Calculated properties

oxygen interstitial close to the amorphous HfO₂/amorphous In₂O₃ interface, 1.4 Å into the amorphous In2O3 from interface 1, bonded to 2 In + 1 O at charge +2, bonded to 4 In at charge -2 / HISS (remark: one site in one model; a metastable level in HSE06; not converged with the cell's size; the same calculation in HSE06 missed its lab check) / (-1/-2) charge transition level above the a-In₂O₃ VBM: 1.62 eV